Calculated properties

compound & symmetry & functional & remark & ΔH$_{f}$ [eV per atom] \\
\hline
SrAl & R$\bar{3}$m & HSE06 hybrid DFT & doubtful: it includes the strain energy of another functional's geometry & -0.2 \\